DFT results

When Al1 Ga3 Sr2 (space group P-6m2) is calculated with HISS, the computed VBM–CBM gap is 0.00 eV. When CoPSe (space group Pmn21) is calculated with HSE06 (remark: doubtful), the computed VBM–CBM gap is 0.76 eV.